rev-vdW-DF2//r²SCAN+rVV10 predicts that the reaction Ge2H6(g) + Cl* → GeH3* + GeH3Cl(g) (exchange with a surface group; the two bonds swap partners) at a surface Ge atom next to Si on Cl-covered Si(001)-2×1 (2.36 nm² cell) (remark: not checked against measurements; a lower path may exist; includes a rearrangement after desorption) has an Ea,overall incl. desorption (largest energy increase from any state to a later one) of 1.96 eV.

PBEsol + Landauer transport gives Si_Al substitution at the Σ3 (112)[1-10] STGB in CsCl-type RuAl (solute concentration per unit boundary area: 1.15 nm⁻²) (remark: the same calculation in r2SCAN missed its lab check on pure metals' clean boundaries; the solute hardly binds there; the solute's site lies off the boundary plane; may not be converged) a ΔRA relative to the clean boundary of 0.010 fΩ m², a Sharvin-corrected specific resistance of 0.632 fΩ m², an average reflection probability R of 46.3 % and a Landauer conductance divided by cross-sectional area of 0.7330 ×10¹⁵ S/m².